First-principles data

compound; case; method; remark; result
bare TiN(100); "reaction [CHO2]* + Mo(CO)6 → [CHO2]Mo(CO)5* + CO at a full inhibitor layer of HCOOH (bound by HCOOH → CHO2* + ½ H2; 5.6 per nm²), 1.78 nm² cell"; optB88-vdW//r²SCAN+rVV10; "not checked against measurements; from a constrained structure, not a true saddle"; transition-state energy relative to the separated reactants 1.37 eV
bare Ru(0001); "reaction [C5H7O2]* + HfCp2Me2 → Me* + [C5H7O2]Hf(C5H5)2Me* (HfCp2Me2 = bis(cyclopentadienyl)dimethylhafnium) at a full inhibitor layer of acetylacetone (enol) (bound by Hacac → C5H7O2* + ½ H2; 2.5 per nm²), 1.57 nm² cell, gas at 10 Pa"; transition-state theory on optB88-vdW//r²SCAN+rVV10; "not checked against measurements; other bonds change too; with estimated vibrations"; "Arrhenius Ea of the reaction from the adsorbed state at 250 °C 0.76 eV; log10 of the first-order rate constant for reaction of the adsorbed species, in s⁻¹, at 250 °C 3.3; log10 kr (reverse reaction, kr in s⁻¹) at 250 °C -1.3; log10 of the reaction probability at 250 °C -5.0"
amorphous HfO2 surface with an OH density of 6.7 nm⁻²; "ZrCl4 adsorbed on a full inhibitor layer of butanethiol (bound by BuSH + OH* → C4H9S* + H2O; 3.3 per nm²), less one molecule per cell,, 1.19 nm² periodic slab model"; r²SCAN+rVV10; one patch of a glass that a learned potential made; "d_min(Cl_molecule–Hf_surface) 2.79 Å; d_min(Zr_molecule–O_surface) 2.04 Å; precursor Zr height above the top non-hydrogen atom of the undisturbed layer -0.1 Å; Q_Bader(adsorbate) -0.11 e"
α-cristobalite SiO2(101) with 4.9 OCH3 per nm²; Mo(CO)6 adsorbed, 1.63 nm² cell; transition-state theory on ωB97M-V//r²SCAN+rVV10; "not checked against measurements; a lower, reacted state exists"; "log10 of the first-order rate constant for molecular desorption in s⁻¹ at 150 °C 11.7; log10 of the first-order rate constant for molecular desorption in s⁻¹ at 250 °C 12.7"
tungsten (110) surface with an ordered (2×1) oxygen adlayer in three-fold hollows at half-monolayer coverage; "reaction Ru(EtCp)2 → C14H17Ru* + H* (by C-H scission, on the surface's metal atoms; Ru(EtCp)2 = bis(ethylcyclopentadienyl)ruthenium) at a full inhibitor layer of butanethiol (bound by BuSH → C4H9S* + ½ H2; 5.3 per nm²), 1.70 nm² periodic slab model"; optB88-vdW//r²SCAN+rVV10; "not checked against measurements; from a constrained structure, not a true saddle"; "transition-state energy relative to the separated reactants 5.73 eV; reaction barrier from the adsorbed state 6.55 eV; ΔETS = ETS(with inhibitor) − ETS(without inhibitor), best site on each surface 6.13 eV"